LDA (VWN) gives cubic Fe6GaGe [Fm-3m, cubic] (remark: doubtful: it includes the strain energy of another functional's geometry) a mixing energy relative to Fe3Ge and Fe3Ga in the Pm-3m structure of -12.65 meV/atom.